DFT results

According to PBEsol at r²SCAN's lattice, the Fe–H complex (Feᵢ–Hᵢ) in Si-I (charge +1, Cs symmetry, local vibrational mode: the highest of 2, mainly a stretch of Si-H) has an ω_harm (64-site cell, 1 k-point) of 1229 cm-1.